[rev-vdW-DF2 on r2SCAN+rVV10 geometries] one H2O molecule on free-standing graphene with a trivacancy, bond-broken, chemisorbed state (remark: bonds of the sheet break open; one such state, which may not be the lowest; the spin state depends on the k-mesh): net spin magnetisation = 0.01 μ_B
[rev-vdW-DF2] pristine Ag(111), ordered monolayer of the carboxylic acid C13H10O2 (R-COOH → RCOO* + ½ H2, R = biphenyl-4-yl), packing density 3.97 molecules/nm², 2 per supercell (remark: this kind of calculation missed its lab check; such changes were mostly too negative): ΔΦ = -0.72 eV
[r2SCAN+rVV10] SiO2(101) (α-cristobalite, 4.9 single silanols/nm²), reaction O-Ta(NtBu)(NEtMe)2* + H2O → O-Ta(NtBu)(NEtMe)(OH)* + HNEtMe (co-reactant's ligand exchange; following O-H* + Ta(NtBu)(NEtMe)3 → O-Ta(NtBu)(NEtMe)2* + HNEtMe; the grafted Ta is bonded to one O of the surface), A_cell = 1.63 nm² (remark: the reference surface relaxed to a lower form): vibrational zero-point contribution to the energy barrier from the adsorbed state = -0.04 eV, ΔZPE (separated reactants → transition state) = 0.08 eV, zero-point vibrational energy (ZPVE) correction to the adsorption energy prior to reaction = 0.12 eV, zero-point energy correction to the reaction energy (separated reactants to separated products) = 0.11 eV
[HSE06 on r2SCAN geometries] bulk GaP (F-43m) in which Se substitutes for 6.25% of the P (N_Se = 1.5×10²¹ cm⁻³), non-SOC calculation, ordered array of neutral impurities, host at its undoped r2SCAN lattice constants (remark: this method missed its lab check; the sampled k-points may miss some valleys): Fermi energy EF above the valence-band maximum (VBM) = 2.579 eV, optical effective mass of electrons m*_opt = 0.405 m0, Drude plasma frequency = 2.29 eV
[PBEsol] molybdenum in Im-3m, #229, random substitution of molybdenum by tantalum, defect-to-lattice-site ratio 25.0:100: minimum interatomic distance r_min for Ta-Ta pairs = 2.72 angstrom, closest Ta···Mo contact = 2.66 angstrom, minimum interatomic distance r_min for Mo-Mo pairs = 2.65 angstrom
[LAK on r2SCAN geometries] amorphous In-Ga oxide (In:Ga = 3:1), O atom (bonded to 4 In at 2.10 to 2.23 Å), defect-free, quenched sample 8 (remark: such values missed their lab check; a learned potential made the glass): ¹⁷O quadrupole coupling constant (C_Q) = -2.50 MHz
[HSE06 at r2SCAN's lattice] monoclinic hafnium dioxide in P2_1/c, #14, Si_Hf–W_Hf pair, charge +1, C1 symmetry, local vibrational mode: the highest of 2, mainly a stretch of O-Si (remark: its lab check passed, but had no case like this): ω_harm = 948 cm⁻¹
[rev-vdW-DF2] F adatom on the Si-terminated Mo3Si(110) surface, weakest-bound of 7 F_ads per cell (10.3 nm⁻²), lowest-energy site, the rest coadsorbed (remark: metastable, as a structure with another adatom moved lies lower): Δz of F from the topmost clean-surface atoms (positive outward) = 1.30 angstrom, nearest-neighbor F–Mo distance = 1.90 angstrom, distance d_F–F to the nearest neighbouring F of the overlayer = 2.68 angstrom, Bader net atomic charge Q(F) = -0.57 e